* Fe in Im-3m, in shear on (112) along [-1-11], other stresses relaxed: PBEsol strain energy at 1.4% shear strain 0.6 meV/atom, strain energy at 3.5% shear strain 3.6 meV/atom, strain energy at 7% shear strain 13.5 meV/atom, strain energy at 10.5% shear strain 28.6 meV/atom, strain energy at 14% shear strain 46.9 meV/atom, strain energy at 17.5% shear strain 66.8 meV/atom
* W in Im-3m, #229, under uniaxial tension along [210], all other stress components relaxed: r2SCAN strain energy at 1% tensile strain 2.1 meV/atom, strain energy at 2.5% tensile strain 12.7 meV/atom, strain energy at 5% tensile strain 48.4 meV/atom, strain energy at 7.5% tensile strain 102.3 meV/atom, strain energy at 10% tensile strain 169.4 meV/atom, strain energy at 12.5% tensile strain 243.1 meV/atom
* Si$_{3}$N$_{4}$ in P6$_{3}$/m, #176, β-Si$_{3}$N$_{4}$ structure, uniaxial tensile stress along [0001]: r2SCAN strain energy at 26.9% tensile strain 683.7 meV/atom
* Au in Fm-3m, #225, shear plane (111), shear direction [11-2], remaining stresses zero: r2SCAN strain energy at 17.5% shear strain 8.0 meV/atom
* NbN (niobium nitride) in Fm-3m, #225, shear plane (110), shear direction [1-10], remaining stresses zero: r2SCAN (remark: in r2SCAN the structure is unstable, or nearly so, even before it's strained) strain energy at 21% shear strain 264.0 meV/atom
* Ge in Fd-3m, #227, (111) equi-biaxial tensile straining with free Poisson relaxation perpendicular to the plane: r2SCAN strain energy at 24% biaxial strain 735.1 meV/atom
* AlN in P63mc, wurtzite structure, in compression along [2-1-10], other stresses relaxed: r2SCAN deformation energy (12% compressive strain) 211.2 meV/atom, deformation energy (14% compressive strain) 301.1 meV/atom
* NiSi in Pnma, MnP-type structure, axes b < a < c, in tension along [011], other stresses relaxed: r2SCAN strain energy at 1% tensile strain 0.9 meV/atom, strain energy at 2.5% tensile strain 5.3 meV/atom, strain energy at 5% tensile strain 19.0 meV/atom, strain energy at 6.2% tensile strain 27.5 meV/atom, strain energy at 7.5% tensile strain 36.3 meV/atom
* intermetallic Al$_{3}$Sc in Pm-3m, #221, L12 structure, in shear on (111) along [11-2], other stresses relaxed: r2SCAN strain energy at 1.4% shear strain 0.9 meV/atom, strain energy at 3.5% shear strain 5.3 meV/atom, strain energy at 7% shear strain 20.1 meV/atom, strain energy at 10.5% shear strain 41.5 meV/atom, strain energy at 14% shear strain 65.7 meV/atom, strain energy at 17.5% shear strain 91.0 meV/atom
* Ir in Fm-3m, #225, under uniaxial tension along [211], all other stress components relaxed: r2SCAN strain energy at 1% tensile strain 2.7 meV/atom, strain energy at 2.5% tensile strain 15.9 meV/atom, strain energy at 5% tensile strain 58.9 meV/atom
* Si in Fd-3m, #227, (100) equi-biaxial tensile straining with free Poisson relaxation perpendicular to the plane: r2SCAN strain energy at 19.5% biaxial strain 559.5 meV/atom, strain energy at 20% biaxial strain 577.2 meV/atom
* TaAl3 in I4/mmm, D022 structure, in tension along [110], other stresses relaxed: r2SCAN strain energy at 15% tensile strain 223.8 meV/atom, strain energy at 17.5% tensile strain 282.7 meV/atom, strain energy at 20% tensile strain 341.6 meV/atom, strain energy at 22.5% tensile strain 398.1 meV/atom
* GaAs (gallium arsenide) in F-43m, #216, ordered alloy formed by replacing 1 out of every 8 Ga atoms with Ge, neutral Ga$_{7}$GeAs$_{8}$ supercell, space group F-43m, uniaxial tension along [111], all other stress components relaxed: r2SCAN strain energy at 15% tensile strain 138.9 meV/atom, strain energy at 16.7% tensile strain 165.4 meV/atom, strain energy at 17.5% tensile strain 179.1 meV/atom, strain energy at 18.8% tensile strain 199.0 meV/atom, strain energy at 20% tensile strain 218.2 meV/atom
* intermetallic RuAl in Pm-3m, #221, compressed along the [111] axis, cell otherwise free to relax: r2SCAN (remark: past the first instability in r2SCAN) deformation energy (12% compressive strain) 309.8 meV/atom, deformation energy (14% compressive strain) 452.3 meV/atom, deformation energy (16% compressive strain) 632.4 meV/atom, deformation energy (18% compressive strain) 855.6 meV/atom, deformation energy (20% compressive strain) 1128.4 meV/atom, deformation energy (22% compressive strain) 1460.0 meV/atom
* Al in Fm-3m, in shear on (110) along [1-10], other stresses relaxed: r2SCAN (remark: past the first instability in r2SCAN) strain energy at 20% shear strain 70.0 meV/atom, strain energy at 21% shear strain 76.4 meV/atom, strain energy at 21.9% shear strain 81.9 meV/atom, strain energy at 22.8% shear strain 87.2 meV/atom, strain energy at 24.5% shear strain 96.8 meV/atom
* intermetallic PtAl$_{2}$ in Fm-3m, #225, fluorite lattice, pulled along [100], free to deform laterally and in shear: r2SCAN (remark: past the first instability in r2SCAN) strain energy at 10% tensile strain 44.0 meV/atom, strain energy at 12.5% tensile strain 66.1 meV/atom, strain energy at 15% tensile strain 92.6 meV/atom, strain energy at 17.5% tensile strain 123.3 meV/atom, strain energy at 20% tensile strain 158.5 meV/atom, strain energy at 22.5% tensile strain 198.6 meV/atom
* WSi$_{2}$ (tungsten silicide) in I4/mmm, #139, C11b phase, under uniaxial tensile stress along [001]: r2SCAN strain energy at 1% tensile strain 2.3 meV/atom, strain energy at 2.5% tensile strain 13.4 meV/atom, strain energy at 5% tensile strain 49.4 meV/atom, strain energy at 7.5% tensile strain 102.2 meV/atom
* Rh in Fm-3m, #225, uniaxial strain ε$_{zz}$, z ⊥ (100), ε$_{xx}$ = ε$_{yy}$ = ε$_{xy}$ = 0: r2SCAN (remark: run without spin, though a magnetic state lies lower at the highest stress; past the first instability in r2SCAN) strain energy at 12% tensile strain 211.4 meV/atom, strain energy at 15% tensile strain 307.8 meV/atom, strain energy at 18% tensile strain 412.0 meV/atom, strain energy at 21% tensile strain 520.1 meV/atom, strain energy at 24% tensile strain 629.2 meV/atom, strain energy at 27% tensile strain 738.1 meV/atom
* intermetallic NiAl in Pm-3m, #221, (110) equi-biaxial tensile straining with free Poisson relaxation perpendicular to the plane: r2SCAN strain energy at 12% biaxial strain 246.5 meV/atom, strain energy at 13% biaxial strain 277.1 meV/atom, strain energy at 14% biaxial strain 306.9 meV/atom
* Ta in Im-3m, in hydrostatic tension: r2SCAN (remark: past the first instability in r2SCAN) energy change ΔE from the unstrained state at 8% average linear strain 535.2 meV/atom, energy change ΔE from the unstrained state at 10% average linear strain 794.6 meV/atom, energy change ΔE from the unstrained state at 12% average linear strain 1087.3 meV/atom, energy change ΔE from the unstrained state at 14% average linear strain 1406.7 meV/atom, energy change ΔE from the unstrained state at 16% average linear strain 1746.6 meV/atom, energy change ΔE from the unstrained state at 18% average linear strain 2101.6 meV/atom
* Ga$_{2}$O$_{3}$ (gallium oxide) in C2/m, #12, beta gallium oxide type, a longest, b shortest, beta = 104 deg, stretched along [10-1] with all other strains free to relax: r2SCAN strain energy at 1% tensile strain 0.6 meV/atom, strain energy at 2.5% tensile strain 4.1 meV/atom, strain energy at 5% tensile strain 15.9 meV/atom, strain energy at 7.5% tensile strain 34.2 meV/atom, strain energy at 8.8% tensile strain 45.4 meV/atom
* SiO2 in P3121, α-quartz structure, in compression along [10-10], other stresses relaxed: r2SCAN deformation energy (23% compressive strain) 240.8 meV/atom, deformation energy (24% compressive strain) 263.5 meV/atom
* GeTe in R3m, polar rhombohedral structure, in tension along [10-10], other stresses relaxed: r2SCAN strain energy at 1% tensile strain 0.6 meV/atom, strain energy at 1.75% tensile strain 1.7 meV/atom, strain energy at 2.1% tensile strain 2.4 meV/atom
* TiN (titanium nitride) in Fm-3m, #225, compressed along the [110] axis, cell otherwise free to relax: r2SCAN (remark: past the first instability in r2SCAN) deformation energy (26% compressive strain) 1329.1 meV/atom, deformation energy (26.5% compressive strain) 1377.2 meV/atom, deformation energy (27% compressive strain) 1423.6 meV/atom, deformation energy (28% compressive strain) 1515.1 meV/atom
* CoSi$_{2}$ (cobalt silicide) in Fm-3m, #225, fluorite lattice, pulled along [221], free to deform laterally and in shear: r2SCAN strain energy at 1% tensile strain 0.9 meV/atom, strain energy at 2.5% tensile strain 5.6 meV/atom, strain energy at 5% tensile strain 21.8 meV/atom, strain energy at 7.5% tensile strain 46.3 meV/atom, strain energy at 8.8% tensile strain 60.0 meV/atom, strain energy at 10% tensile strain 73.6 meV/atom
* LiNbO$_{3}$ (lithium niobium oxide) in R3c, #161, LiNbO$_{3}$-type, uniaxial tension along [10-11], other stress components relaxed: r2SCAN strain energy at 1% tensile strain 0.5 meV/atom, strain energy at 2.5% tensile strain 3.4 meV/atom, strain energy at 5% tensile strain 12.8 meV/atom, strain energy at 7.5% tensile strain 27.1 meV/atom, strain energy at 8.1% tensile strain 31.2 meV/atom, strain energy at 8.8% tensile strain 35.4 meV/atom
* ZnO (zinc oxide) in P6$_{3}$mc, #186, hexagonal wurtzite, shear plane (11-20), shear direction [0001], cell otherwise free to deform: r2SCAN strain energy at 21% shear strain 62.2 meV/atom, strain energy at 24.5% shear strain 84.2 meV/atom
* TaN (tantalum nitride) in Fm-3m, #225, shear plane (110), shear direction [1-10], remaining stresses zero: r2SCAN (remark: in r2SCAN the structure is unstable, or nearly so, even before it's strained) strain energy at 1.4% shear strain 2.0 meV/atom, strain energy at 3.5% shear strain 12.3 meV/atom, strain energy at 7% shear strain 45.2 meV/atom, strain energy at 10.5% shear strain 90.6 meV/atom, strain energy at 12.2% shear strain 116.6 meV/atom, strain energy at 13% shear strain 128.0 meV/atom
* SiC in F-43m, #216, shear plane (111), shear direction [11-2], remaining stresses zero: r2SCAN strain energy at 1.4% shear strain 1.0 meV/atom, strain energy at 3.5% shear strain 6.3 meV/atom, strain energy at 7% shear strain 24.4 meV/atom, strain energy at 10.5% shear strain 52.9 meV/atom, strain energy at 14% shear strain 90.6 meV/atom, strain energy at 17.5% shear strain 136.2 meV/atom
* C in P6$_{3}$/mmc, #194, graphite-type, tensile axis ∥ [10-10], all other σ$_{ij}$ = 0: r2SCAN+rVV10 strain energy at 15% tensile strain 498.7 meV/atom, strain energy at 17.5% tensile strain 639.7 meV/atom, strain energy at 20% tensile strain 783.9 meV/atom, strain energy at 22.5% tensile strain 926.6 meV/atom, strain energy at 25% tensile strain 1062.4 meV/atom
* Cu in Fm-3m, #225, under uniaxial tension along [111], all other stress components relaxed: r2SCAN strain energy at 1% tensile strain 0.9 meV/atom, strain energy at 2.5% tensile strain 5.0 meV/atom, strain energy at 5% tensile strain 18.9 meV/atom, strain energy at 7.5% tensile strain 40.4 meV/atom, strain energy at 10% tensile strain 67.8 meV/atom
* SrTiO$_{3}$ (strontium titanium oxide) in Pm-3m, #221, cubic perovskite structure, in tension along [111], other stresses relaxed: r2SCAN (remark: in r2SCAN the structure is unstable, or nearly so, even before it's strained; run without spin, though a magnetic state lies lower at the highest stress) strain energy at 15% tensile strain 205.5 meV/atom, strain energy at 17.5% tensile strain 270.7 meV/atom, strain energy at 20% tensile strain 342.4 meV/atom, strain energy at 22.5% tensile strain 419.8 meV/atom, strain energy at 25% tensile strain 502.2 meV/atom, strain energy at 27.5% tensile strain 589.1 meV/atom